the gas-phase reaction Si(iBu)F3 → SiHF3 + Me2C=CH2
functional: ωB97M-V//PBE0-D3(BJ)
remark: not checked against measurements
ΔH‡ (298 K), one step: 298.1 kJ/mol
Gibbs free energy of activation at 298 K and 1 bar (one step): 302 kJ/mol
Gibbs free energy of activation at 500 K and 1 bar (one step): 305 kJ/mol
Gibbs free energy of activation at 700 K and 1 bar (one step): 307 kJ/mol

the gas-phase reaction AlH2(NiPr2) → AlH2(NHiPr) + propene
functional: CCSD(T)//PBE0-D3(BJ)
remark: not checked against measurements
ΔH‡ (298 K), one step: 294.6 kJ/mol

formation of IrH(CH₂CHCH₂)(SiHCl₂)(CO)₂ from Ir(CH₂CHCH₂)(CO)₂ and SiH₂Cl₂ by gas-phase oxidative addition
functional: r2SCAN-D4//ωB97X-D3(BJ)
remark: the same calculation in ωB97M-V missed its lab check on activation energies
ΔH‡ (298 K, singlet path, vs. separated reactants): -5.7 kJ/mol

gas-phase reaction BiH2(OSiMe3) → BiH + SiMe3(OH)
functional: ωB97M-V//PBE0-D3(BJ)
remark: not checked against measurements; the products need a change of spin
ΔH‡ (298 K), one step: 159.7 kJ/mol
Gibbs free energy of activation at 298 K and 1 bar (one step): 160 kJ/mol
Gibbs free energy of activation at 500 K and 1 bar (one step): 161 kJ/mol
Gibbs free energy of activation at 700 K and 1 bar (one step): 161 kJ/mol